Computed values

stannite CuZn2InS4 (space group I-42m) by a model fitted to full electron-phonon transport (PBEsol, on bands fitted to HSE06's) -> peak thermoelectric power factor for electron doping 6.3 μW/(cm K²)
AgZn₂InTe₄ (space group I-42m) by a model fitted to full electron-phonon transport (PBEsol, on bands fitted to HSE06's, with spin-orbit coupling) -> peak thermoelectric power factor for electron doping 14 μW/(cm K²)
Ag2HgSiSeS3 (space group Cm) by a model fitted to full electron-phonon transport (PBEsol, on bands fitted to HSE06's, with spin-orbit coupling) -> peak thermoelectric power factor for electron doping 5.4 μW/(cm K²)